DFT results

At the non-spin-polarized r²SCAN+rVV10//rev-vdW-DF2 level, the reaction SiBrCl3* → SiBrCl2* + Cl* on TiSi(210) (remark: the same calculation in rev-vdW-DF2 missed its lab check; these minima needn't be the lowest) shows a forward barrier from the local minimum just before the transition state of 0.404 eV and a reverse barrier from the local minimum just after the transition state of 1.374 eV. According to non-spin-polarized r²SCAN+rVV10//rev-vdW-DF2 in VASP, the reaction CF3C(O)O* → CF3CO* + O* on Rh(211) (remark: the same calculation in rev-vdW-DF2 missed its lab check; these minima needn't be the lowest) has a forward barrier from the local minimum just before the transition state of 0.405 eV and a reverse barrier from the local minimum just after the transition state of 0.551 eV. According to non-spin-polarized r²SCAN+rVV10//rev-vdW-DF2, BBB dissociation into B2 and B on NiSi2(111) (remark: the same calculation in rev-vdW-DF2 missed its lab check; these minima needn't be the lowest) has a forward barrier from the local minimum just before the transition state of 0.771 eV and a reverse barrier from the local minimum just after the transition state of 0.446 eV. According to non-spin-polarized r²SCAN+rVV10//rev-vdW-DF2 in VASP, the reaction cyclo[CCHCHCHCH]* → cyclo[CCCHCHCH]* + H* on Al3Ta(110) (remark: the same calculation in rev-vdW-DF2 missed its lab check; these minima needn't be the lowest) has a forward barrier from the local minimum just before the transition state of 1.230 eV and a reverse barrier from the local minimum just after the transition state of 0.275 eV. At the non-spin-polarized r²SCAN+rVV10//rev-vdW-DF2 level, the reaction SiICH2CHCH2* → SiCH2CHCH2* + I* on CoSi2(111) (remark: the same calculation in rev-vdW-DF2 missed its lab check; these minima needn't be the lowest) shows a forward barrier from the local minimum just before the transition state of 0.151 eV and a reverse barrier from the local minimum just after the transition state of 0.030 eV. At the non-spin-polarized r²SCAN+rVV10//rev-vdW-DF2 level, the reaction Mo(N(CH3)2)* → Mo(CH3NCH2)* + H* on hexagonal MoSi2(10-11) (remark: the same calculation in rev-vdW-DF2 missed its lab check; these minima needn't be the lowest) shows a forward barrier from the local minimum just before the transition state of 0.599 eV and a reverse barrier from the local minimum just after the transition state of 0.254 eV. According to non-spin-polarized r²SCAN+rVV10//rev-vdW-DF2, AlH(CH3) dissociation into Al(CH3) and H on CoAl(110) (remark: the same calculation in rev-vdW-DF2 missed its lab check; these minima needn't be the lowest) has a forward barrier from the local minimum just before the transition state of 0.037 eV and a reverse barrier from the local minimum just after the transition state of 0.130 eV. According to non-spin-polarized r²SCAN+rVV10//rev-vdW-DF2 in VASP, CH3C(O)2CHC(CH3)O* dissociation to acac* and O* on Mo(111) (acac: acetylacetonate) (remark: the same calculation in rev-vdW-DF2 missed its lab check; these minima needn't be the lowest) has a forward barrier from the local minimum just before the transition state of 0.211 eV and a reverse barrier from the local minimum just after the transition state of 0.189 eV. According to non-spin-polarized r²SCAN+rVV10//rev-vdW-DF2 in VASP, CH2CCH2(ads) → CH2CCH(ads) + H(ads) on the Ir(211) surface (remark: the same calculation in rev-vdW-DF2 missed its lab check; these minima needn't be the lowest) has a forward barrier from the local minimum just before the transition state of -0.001 eV and a reverse barrier from the local minimum just after the transition state of 1.026 eV. At the non-spin-polarized r²SCAN+rVV10//rev-vdW-DF2 level, the breakup of surface-bound CHCHCHCCH into adsorbed CHCHCHC and CH fragments on the (100) face of CoSi (remark: the same calculation in rev-vdW-DF2 missed its lab check; these minima needn't be the lowest) shows a forward barrier from the local minimum just before the transition state of 1.286 eV and a reverse barrier from the local minimum just after the transition state of 1.010 eV. According to non-spin-polarized r²SCAN+rVV10//rev-vdW-DF2, Al(C2H5)3Cl dissociation into Al(C2H5)3 and Cl on IrAl(110) (remark: the same calculation in rev-vdW-DF2 missed its lab check; these minima needn't be the lowest) has a forward barrier from the local minimum just before the transition state of 0.182 eV and a reverse barrier from the local minimum just after the transition state of 0.018 eV. At the non-spin-polarized r²SCAN+rVV10//rev-vdW-DF2 in VASP level, the reaction cyclo[CCHCHCHCH]* → CHCHCHCHC* on C54-TiSi2(111) (remark: the same calculation in rev-vdW-DF2 missed its lab check; these minima needn't be the lowest) shows a forward barrier from the local minimum just before the transition state of 1.133 eV and a reverse barrier from the local minimum just after the transition state of 0.504 eV. At the non-spin-polarized r²SCAN+rVV10//rev-vdW-DF2 in VASP level, the reaction NH2NH* → NH2* + NH* on β-Mo2N(001) (remark: the same calculation in rev-vdW-DF2 missed its lab check; these minima needn't be the lowest) shows a forward barrier from the local minimum just before the transition state of 0.664 eV and a reverse barrier from the local minimum just after the transition state of 1.848 eV. At the non-spin-polarized r²SCAN+rVV10//rev-vdW-DF2 level, dissociation of adsorbed Ru(OH) into Ru* and OH* on Ru(0001) (remark: the same calculation in rev-vdW-DF2 missed its lab check; these minima needn't be the lowest) shows a forward barrier from the local minimum just before the transition state of 0.182 eV and a reverse barrier from the local minimum just after the transition state of 0.372 eV. At the non-spin-polarized r²SCAN+rVV10//rev-vdW-DF2 level, the reaction AlCl2* → AlCl* + Cl* on NiAl(110) (remark: the same calculation in rev-vdW-DF2 missed its lab check; these minima needn't be the lowest) shows a forward barrier from the local minimum just before the transition state of 0.427 eV and a reverse barrier from the local minimum just after the transition state of 0.015 eV. At the non-spin-polarized r²SCAN+rVV10//rev-vdW-DF2 level, the reaction cyclo[CH2CH2CH2CH2CH]* → cyclo[CH2CH2CH2CHCH]* + H* on MnP-type RhSi(011) (remark: the same calculation in rev-vdW-DF2 missed its lab check; these minima needn't be the lowest) shows a forward barrier from the local minimum just before the transition state of 1.202 eV and a reverse barrier from the local minimum just after the transition state of 0.302 eV.